First-principles data

r2SCAN run on FeKO₆Cl in P312 finished: ΔHf = -0.5 eV/atom
MACE-MPA-0 (machine-learned potential) run on La₆Sb₃SeS₂ in C2/m finished: ΔHf = -1.6 eV/atom
OFR2 run on Cd3Hg3S4Te2 in P3m1 finished: ΔHf = -0.4 eV/atom
optB86b-vdW run on PdMg₂ in I4/mmm finished: ΔHf = -0.5 eV/atom
PBEsol run on ZrZnCu₂Se₄ in I4̄2m finished: ΔHf = -0.6 eV/atom
r²SCAN+rVV10 run on Sc₃Ga₂N₅ in C2/m (remark: doubtful: it includes the strain energy of another functional's geometry) finished: ΔHf = -1.4 eV/atom
PET-OMAD-S+D3(BJ) (machine-learned potential) run on MgBa₂H₆ in Fm3̄m finished: ΔHf = -0.5 eV/atom
PBEsol run on Al₃GaPAs₃ in P3m1 finished: ΔHf = -0.4 eV/atom
LDA run on SnPtIrSc in I4̄m2 finished: ΔHf = -0.8 eV/atom
PBEsol run on AlLiRb₂F₆ in Fm3̄m finished: ΔHf = -3.2 eV/atom
MACE-MPA-0 (machine-learned potential) run on Ni₂PdGe₄ in R3̄m finished: ΔHf = -0.3 eV/atom
r2SCAN run on Ag₃ScLuLa in I4/mmm finished: ΔHf = -0.3 eV/atom
MACE-MPA-0 (machine-learned potential) run on LuInNb2O8 in Cm finished: ΔHf = -2.8 eV/atom
r²SCAN+SOC run on RhIrW₂ in Pmm2 finished: ΔHf = -0.2 eV/atom
r²SCAN+D3(BJ) run on Al3N2P in I-4m2 finished: ΔHf = -1.1 eV/atom
SevenNet-l3i5 (machine-learned potential) run on CaRu2O6 in P-31m finished: ΔHf = -1.4 eV/atom